Task: estimate the PBE+D3 result for La$_2$AgCuSi$_2$ (P-6m2).
Answer: atomic volume 22 Å³ per atom

Task: estimate the LDA result for Hg$_2$ZnTe$_3$ (Imm2) (+0.75% equibiaxial strain in (010)).
Answer: longest Zn–X distance (X = first-shell neighbor) 2.639 Å and ε$_{zz}$ (z normal to the (010) plane) -0.693 %